First-principles data

compound  system  theory  remark  quadrupole coupling eQVzz/h of ²⁵Mg [MHz]  net spin on the atom (in its Voronoi cell) [electrons]  net s spin on the atom (in its PAW sphere) [electrons]  net p spin on the atom (in its PAW sphere) [electrons]  net d spin on the atom (in its PAW sphere) [electrons]
B1 MgO  Ga–F complex (Ga(Mg)–F(O)), charge +1, spin 1/2, about C4v symmetry, nucleus: Mg with 6 O at 2.07 to 2.11 Å, 4.24 Å from the atom with the most spin, mean of 4 alike  HSE06  this charge is never the stable one  -0.74  0.008  0.002  0.001  0.001